Computed values

Zn4SSe3 in P3m1 by r2SCAN → atomic volume 21.9 Å^3/atom
PbHg4Se5 in Imm2 by PBEsol → atomic volume 30.6 Å^3/atom
Ca2RhZn3 in P63/mmc by r2SCAN → atomic volume 18.7 Å^3/atom
GdRu2B2 in Fddd by r2SCAN → atomic volume 14.4 Å^3/atom
VCu2Ni in I-4m2 by r2SCAN → atomic volume 11.7 Å^3/atom
Pb4Cd2TeSe5 in C2 by PET-MAD-S 1.6 (machine-learned potential) → atomic volume 28.3 Å^3/atom
Ti3Re8Al in P3m1 by r2SCAN → atomic volume 16.0 Å^3/atom
Sc2FeSi2 in C2/m by PBEsol → atomic volume 15.8 Å^3/atom
InAlGa2P2Sb2 in P1 by PBEsol → atomic volume 25.3 Å^3/atom
CaPdCuGa2 in I-4m2 by r²SCAN+SOC → atomic volume 18.4 Å^3/atom
V5Co in Cmmm by PET-OMat-S (machine-learned potential) → atomic volume 12.8 Å^3/atom
Mo3W5Cr in Imm2 by HSE06 → atomic volume 15.2 Å^3/atom
W2Co3Pt4 in C2/m by PET-OMat-S (machine-learned potential) → atomic volume 14.0 Å^3/atom
BaSrLi2Bi2Te6 in Pm by SOGGA → atomic volume 32.1 Å^3/atom
Mg4RhAu2Ag in R-3m by PBEsol → atomic volume 16.6 Å^3/atom
Zr2Nb in P4/nmm by ADP (force field) → atomic volume 21.3 Å^3/atom
InSb2O4Cl in P4/mmm by SevenNet-l3i5 (machine-learned potential) → atomic volume 15.7 Å^3/atom
ZrGeSi2O8 in Pm by MACE-MPA-0 (machine-learned potential) → atomic volume 9.7 Å^3/atom
Ta2RuNiSi2 in R3m by r2SCAN → atomic volume 16.0 Å^3/atom
Mg2Zn3Ga4 in Fmmm by PBEsol → atomic volume 17.0 Å^3/atom
Pd5Zn in P-62m by r2SCAN → atomic volume 14.7 Å^3/atom
CuTeSe in P213 by PET-MAD-S 1.6 (machine-learned potential) → atomic volume 21.8 Å^3/atom
W3Co2Al3 in P-62m by SevenNet-0 (machine-learned potential) → atomic volume 14.5 Å^3/atom
Hf3ZrMn4Rh4Ge4 in P-43m by HSE06 → atomic volume 14.5 Å^3/atom